Simulation summary

1. BN [P-6m2, hexagonal], freestanding sheet, 3 layers thick: hybrid DFT (HSE06) EA 0.79 eV; vs experimental value: BN (cubic, F-43m): electron affinity -0.3 eV
2. CuO2Sr [Cmcm, orthorhombic], (0 0 1) slab, 4.0 Å slab: DFT (LDA) EA 4.01 eV
3. O3TlV [Pbcm, orthorhombic], (0 1 0) slab, 21.9 Å slab: AM05 EA 4.05 eV
4. gamma-ClCu, (1 1 0) slab, 11.5 Å slab: DFT (PBE) (remark: doubtful: the cells may differ in a second way, such as a distortion that only some of them made, so their differences needn't come from the stated change) EA 3.80 eV
5. KGdOSe [R3m], (11-20) surface, 3.8 Å film: DFT (PBE) EA 2.57 eV
6. LiZnP, (110) film, about 14 Å thick: DFT (PBE) EA 2.99 eV
7. HfZrO4 [P21/m], (010) surface, 7.2 Å film: DFT (PBEsol) EA 2.34 eV
8. Al5PAs4 [Imm2], (100) surface, 8.0 Å film: DFT (LDA) EA 4.49 eV
9. SbSc3Te6, freestanding sheet: DFT (PBE) EA 4.91 eV
10. GaIn2Sb3 [Imm2, orthorhombic], (1 0 0) slab, 6.8 Å slab: hybrid DFT (HSE06) EA 4.23 eV
11. AsGePZn [R3m, rhombohedral], (11-20) slab, 4.0 Å slab: WC EA 4.32 eV
12. ordered K0.6Na0.4Cl [Immm, orthorhombic], (0 1 0) slab, 6.1 Å slab: DFT (LDA) EA 1.74 eV